Task: estimate the r2SCAN with HSE06's shift result for non-crystalline Sn0.71Al0.19Ga0.1O1.855 (remark: a learned potential made the glass).
Answer: calculated E_Tauc 2.658 eV and refractive index (633 nm) 1.997

Task: estimate the r2SCAN with HSE06's shift result for non-crystalline Al0.3Ti0.24Si0.23Y0.23O1.735 (remark: a learned potential made the glass).
Answer: calculated E_Tauc 4.481 eV and refractive index (633 nm) 1.876

Q: What does r2SCAN with HSE06's shift give for non-crystalline Ge0.36As0.3Te0.34 (remark: a learned potential made the glass; this method failed a lab check: Tauc gap, between like materials)?
A: The calculated E_Tauc is 0.454 eV.

Q: What does r2SCAN with HSE06's shift give for non-crystalline Si0.44La0.24Ti0.17Te0.15O1.88 (remark: a learned potential made the glass)?
A: The calculated E_Tauc is 4.204 eV and the refractive index (633 nm) is 1.876.

Task: estimate the r2SCAN with HSE06's shift result for non-crystalline Si0.63Al0.32Ca0.05O1.79 (remark: a learned potential made the glass).
Answer: calculated E_Tauc 6.645 eV and refractive index (633 nm) 1.507

Task: estimate the r2SCAN with HSE06's shift result for non-crystalline Ta0.61Si0.08Te0.31O2.305 (remark: a learned potential made the glass).
Answer: calculated E_Tauc 4.161 eV and refractive index (633 nm) 2.044

Task: estimate the r2SCAN with HSE06's shift result for amorphous Si76Y13Al11 oxide (remark: a learned potential made the glass).
Answer: calculated E_Tauc 6.627 eV and refractive index (633 nm) 1.561

Q: What does r2SCAN with HSE06's shift give for non-crystalline Al0.44Y0.23Hf0.19Ti0.14O1.665 (remark: a learned potential made the glass)?
A: The calculated E_Tauc is 4.317 eV and the refractive index (633 nm) is 1.942.

Task: estimate the r2SCAN with HSE06's shift result for non-crystalline Ta0.71Ge0.05Te0.24O2.355 (remark: a learned potential made the glass).
Answer: calculated E_Tauc 4.332 eV and refractive index (633 nm) 2.088

Q: What does r2SCAN with HSE06's shift give for non-crystalline Sb0.59Te0.3S0.11 (remark: a learned potential made the glass; this method failed a lab check: Tauc gap, between like materials)?
A: The calculated E_Tauc is 0.363 eV.

Q: What does r2SCAN with HSE06's shift give for non-crystalline HfSiLaOxNy (Hf:Si:La = 50:37:13, O:N = 87:13) (remark: a learned potential made the glass)?
A: The calculated E_Tauc is 4.497 eV and the refractive index (633 nm) is 1.953.

Q: What does r2SCAN with HSE06's shift give for non-crystalline AlZrSiOxNy (Al:Zr:Si = 55:29:16, O:N = 78:22) (remark: a learned potential made the glass)?
A: The calculated E_Tauc is 4.346 eV and the refractive index (633 nm) is 1.953.

Task: estimate the r2SCAN with HSE06's shift result for non-crystalline Hf0.54Si0.29La0.17O1.915 (remark: a learned potential made the glass).
Answer: calculated E_Tauc 5.866 eV and refractive index (633 nm) 1.913

Task: estimate the r2SCAN with HSE06's shift result for non-crystalline Mg0.28Ta0.26Hf0.24Al0.22O1.74 (remark: a learned potential made the glass).
Answer: calculated E_Tauc 5.054 eV and refractive index (633 nm) 1.964

Q: What does r2SCAN with HSE06's shift give for non-crystalline Al0.48Hf0.26Ba0.16Si0.1O1.6 (remark: a learned potential made the glass)?
A: The calculated E_Tauc is 5.818 eV and the refractive index (633 nm) is 1.795.

Q: What does r2SCAN with HSE06's shift give for non-crystalline Ta0.61Si0.34Hf0.05O2.305 (remark: a learned potential made the glass)?
A: The calculated E_Tauc is 4.840 eV and the refractive index (633 nm) is 1.909.

Task: estimate the r2SCAN with HSE06's shift result for non-crystalline Ge0.28Si0.1Se0.62 (remark: a learned potential made the glass; this method failed a lab check: Tauc gap, between like materials).
Answer: calculated E_Tauc 1.572 eV

Q: What does r2SCAN with HSE06's shift give for non-crystalline SiCaOxNy (Si:Ca = 78:22, O:N = 35:65) (remark: a learned potential made the glass)?
A: The calculated E_Tauc is 4.717 eV and the refractive index (633 nm) is 1.890.

Q: What does r2SCAN with HSE06's shift give for non-crystalline Sn0.51Ga0.3Hf0.19O1.85 (remark: a learned potential made the glass)?
A: The calculated E_Tauc is 3.023 eV and the refractive index (633 nm) is 2.016.

Q: What does r2SCAN with HSE06's shift give for amorphous Ge14Te73Se13 (remark: a learned potential made the glass; this method failed a lab check: Tauc gap, between like materials)?
A: The calculated E_Tauc is 0.696 eV.

Task: estimate the r2SCAN with HSE06's shift result for amorphous Sn72Mg28 oxide (remark: a learned potential made the glass).
Answer: calculated E_Tauc 2.683 eV and refractive index (633 nm) 1.968

Task: estimate the r2SCAN with HSE06's shift result for non-crystalline Al0.51La0.49O1.5 (remark: a learned potential made the glass).
Answer: calculated E_Tauc 5.582 eV and refractive index (633 nm) 1.890

Task: estimate the r2SCAN with HSE06's shift result for non-crystalline SiAlOxNy (Si:Al = 57:43, O:N = 63:37) (remark: a learned potential made the glass).
Answer: calculated E_Tauc 5.314 eV and refractive index (633 nm) 1.765

Task: estimate the r2SCAN with HSE06's shift result for non-crystalline Ge0.28Sb0.16Te0.56 (remark: a learned potential made the glass; this method failed a lab check: Tauc gap, between like materials).
Answer: calculated E_Tauc 0.509 eV

Q: What does r2SCAN with HSE06's shift give for non-crystalline Ta0.69Ga0.26Bi0.05O2.19 (remark: a learned potential made the glass)?
A: The calculated E_Tauc is 4.736 eV and the refractive index (633 nm) is 2.055.

Q: What does r2SCAN with HSE06's shift give for non-crystalline As0.31Te0.29Se0.4 (remark: a learned potential made the glass; this method failed a lab check: Tauc gap, between like materials)?
A: The calculated E_Tauc is 1.071 eV.

Task: estimate the r2SCAN with HSE06's shift result for non-crystalline Si0.52Na0.31Ti0.17O1.535 (remark: a learned potential made the glass).
Answer: calculated E_Tauc 4.597 eV and refractive index (633 nm) 1.597

Task: estimate the r2SCAN with HSE06's shift result for amorphous La55Si36Ba9 oxide (remark: a learned potential made the glass).
Answer: calculated E_Tauc 5.691 eV and refractive index (633 nm) 1.869

Task: estimate the r2SCAN with HSE06's shift result for non-crystalline Al0.5Ti0.32Ta0.18O1.84 (remark: a learned potential made the glass).
Answer: calculated E_Tauc 4.311 eV and refractive index (633 nm) 2.004

Q: What does r2SCAN with HSE06's shift give for non-crystalline In0.18Ge0.23S0.59 (remark: a learned potential made the glass; this method failed a lab check: Tauc gap, between like materials)?
A: The calculated E_Tauc is 1.715 eV.

Task: estimate the r2SCAN with HSE06's shift result for non-crystalline SiAlOxNy (Si:Al = 75:25, O:N = 87:13) (remark: a learned potential made the glass).
Answer: calculated E_Tauc 6.030 eV and refractive index (633 nm) 1.565

Task: estimate the r2SCAN with HSE06's shift result for non-crystalline Y0.37Hf0.33Zr0.3O1.815 (remark: a learned potential made the glass).
Answer: calculated E_Tauc 5.270 eV and refractive index (633 nm) 2.078